Simulation summary

rev-vdW-DF2 run on clean Rh(111) surface, band of the antisymmetric C-H stretch of CH3 bonded to N (2 modes per cell) at the reacting site before the step NMe2* + H* → HNMe2 (earlier: HNMe2 dissociates at a bond to H), A_cell = 1.0 nm² finished: average length of the stretching bonds = 1.106 Å
DFT (PBEsol) run on AlN(101̄0) with OH and H coadsorbed one per site on all first-layer Al and N atoms respectively, band of the Si-O stretch of O bonded to Al and Si (mixed with the Al-O stretch of O bonded to Al and Si; one mode per cell) at the reacting site after the step O-H* + SiMe3(NMe2) → O-SiMe3* + HNMe2, A_cell = 0.9 nm² (remark: the product may have lower forms) finished: average length of the stretching bonds = 1.654 Å
rev-vdW-DF2 run on amorphous InGaZnO₄ with 6.9 OH/nm², band of the O-H stretch of OH bonded to Ga (one mode per cell) at the reacting site before the step O-H* + Si(OEt)4 → O-Si(OEt)3* + EtOH, A_cell = 1.2 nm² (remark: one small patch, and a learned potential made the glass) finished: average length of the stretching bonds = 0.973 Å
DFT (PBEsol) run on clean Ir(111) surface, band of the symmetric Mo-O stretch of O bonded to Ir and Mo (one mode per cell) at the reacting site before the step MoO2Cl* → MoO2* + Cl* (earlier: MoO2Cl2 dissociates at its bond to Cl), A_cell = 1.0 nm² finished: average length of the stretching bonds = 1.773 Å
DFT (PBEsol) run on α-cristobalite SiO2(101) with 4.9 single silanols per nm², band of the O-H stretch of OH bonded to Hf (the 3rd highest in wavenumber of 3 such; one mode per cell) at the reacting site after the step O-Hf(C5H5)(OH)2* + H2O → O-Hf(OH)3* + CpH (earlier: HfCp(NMe2)3 binds at O-H and loses NMe2 as HNMe2, then H2O replaces the grafted group's NMe2 with OH, releasing HNMe2 (twice)), 1.6 nm² cell (remark: the product may have lower forms) finished: average length of the stretching bonds = 0.972 Å
DFT (PBEsol) run on aminated monoclinic HfO2(001), with 3.8 bridging NH2 and 3.8 bridging OH per nm², band of the antisymmetric N-H stretch of NH2 bonded to two Hf (one mode per cell) at the reacting site before the step N-H* + SiMe3(NMe2) → N-SiMe3* + HNMe2, 1.1 nm² cell finished: average length of the stretching bonds = 1.024 Å
r2SCAN+rVV10 run on β-Si₃N₄(0001) with no adsorbed species, band of the antisymmetric C-H stretch of CH3 bonded to Si (the higher in wavenumber of 2 such; 2 modes per cell) at the reacting site after the step SiMe3(NMe2) → SiMe3* + NMe2*, A_cell = 1.5 nm² (remark: the product may have lower forms) finished: average length of the stretching bonds = 1.084 Å, Cartesian spring constant between the bonded atoms along the internuclear axis = 32.0 eV/Å²
rev-vdW-DF2 run on Si0.5Ge0.5(100), with OH on each dimer's Si and H on its Ge, on alternate sides of the row, band of the Mo-Cl stretch of Cl bonded to Mo (mixed with the skeletal bend at Mo bonded to Cl and three O; one mode per cell) at the reacting site after the step O-H* + MoO2Cl2 → O-MoO2Cl* + HCl, 1.2 nm² cell (remark: one random arrangement of the alloy; the product may have lower forms) finished: average length of the stretching bonds = 2.260 Å
DFT (PBEsol) run on bare W(110), band of the Mo-F stretch of F bonded to Mo and W (mixed with the W-F stretch of F bonded to Mo and W; 2 modes per cell) at the reacting site after the step MoF6 → MoF5* + F*, 1.1 nm² cell (remark: the product may have lower forms) finished: average length of the stretching bonds = 2.024 Å
r2SCAN+rVV10 run on Ru(0001) covered by a quarter monolayer of hcp-hollow O in a (2×2) structure, band of the antisymmetric Ru-O stretch of O bonded to three Ru and Si (one mode per cell) at the reacting site after the step SiMe3(NMe2) → SiMe3* + NMe2*, A_cell = 1.0 nm² (remark: the product may have lower forms) finished: average length of the stretching bonds = 2.200 Å, Cartesian spring constant between the bonded atoms along the internuclear axis = 1.9 eV/Å², contribution of the assigned motion to the band = 74 %
rev-vdW-DF2 run on clean Al(111) surface, band of the symmetric Al-O stretch of O bonded to three Al (mixed with the motion of the slab's own bonds; one mode per cell) at the reacting site after the step MoO2Cl2 → MoOCl2* + O*, A_cell = 1.1 nm² (remark: the product may have lower forms) finished: average length of the stretching bonds = 1.841 Å
DFT (PBEsol) run on surface-hydroxylated α-Al₂O₃(0001) with bridge-bonded OH at an areal density of 15.3 nm⁻², band of the antisymmetric Hf-O stretch of O bonded to two Al and Hf (mixed with the skeletal bend at Al bonded to six O; one mode per cell) at the reacting site before the step O-H* + (O)2HfCl2* → (O)3HfCl* + HCl (earlier: HfCl4 binds at O-H and loses Cl as HCl, then the grafted group loses Cl as HCl to another O-H), A_cell = 1.4 nm² finished: average length of the stretching bonds = 1.923 Å
DFT (PBEsol) run on Ge(100)-(2×1), with one H on each dimer atom, band of the antisymmetric N-C stretch of CH3 bonded to N (one mode per cell) at the reacting site after the step Ge-H* + SiMe3(NMe2) → Ge-NMe2* + SiHMe3, 1.3 nm² cell (remark: the product may have lower forms) finished: average length of the stretching bonds = 1.447 Å
rev-vdW-DF2 run on (001) face of silicon (2×1 structure, rest of the surface covered with H), band of the Ge-B stretch of BH2 bonded to Ge and Si (mixed with the Si-B stretch of BH2 bonded to Ge and Si; one mode per cell) at the reacting site after the step B2H6(g) → BH3* + BH3(g) (at the two atoms of one dimer (bare Si and bare Ge)), A_cell = 2.4 nm² (remark: the product may have lower forms) finished: average length of the stretching bonds = 2.137 Å
r2SCAN+rVV10 run on bare MgO(100) surface with no adsorbates, band of the antisymmetric N-C stretch of CH3 bonded to N (one mode per cell) at the reacting site after the step SiMe3(NMe2) → SiMe3* + NMe2*, A_cell = 1.4 nm² (remark: the product may have lower forms) finished: average length of the stretching bonds = 1.437 Å, Cartesian spring constant between the bonded atoms along the internuclear axis = 19.8 eV/Å²
r2SCAN+rVV10 run on bare TiN(100), band of the Ti-O stretch of O bonded to Mo and Ti (the lower in wavenumber of 2 such; one mode per cell) at the reacting site after the step MoO2Cl2 → MoO2Cl* + Cl*, 1.2 nm² cell (remark: the product may have lower forms) finished: average length of the stretching bonds = 1.993 Å, Cartesian spring constant between the bonded atoms along the internuclear axis = 6.6 eV/Å²